Simulation summary

crystal, case, method, remark, minimum Ge–H bond length [angstrom], Ge-H bond length (max) [angstrom], height relative to the topmost heavy atom of the surface before adsorption [angstrom]
bare β-Si3N4(0001), "Ge atom (bonded to 4 H) of intact adsorbed GeH4, coverage 0.67 per nm²", r²SCAN+rVV10, "the surface is metastable, as it has a lower form; at best metastable, as a reacted form is lower", 1.50, 1.64, 1.9